formula & case & functional & remark & harmonic vibrational frequency (intensity-weighted average) [cm^-1] \\
\hline
(101) surface of α-cristobalite SiO$_2$ with 4.9 Q³ silanols/nm² & band of the bend of OH bonded to Si (mixed with the Si-O stretch of OH bonded to Si; motion of the slab's own bonds; the lower in wavenumber of 2 such; 2 modes per cell) at the reacting site after the step La-O-H* + HfCl4 → La-O-HfCl3* + HCl (earlier: LaCp3 binds at O-H and loses Cp as CpH, then H2O replaces the grafted group's Cp with OH, releasing CpH (twice)), computational cell 1.6 nm² in area & rev-vdW-DF2 & such values missed their lab check in r2SCAN+rVV10; the product may have lower forms; less sure, as it couples to atoms that were held & 831 \\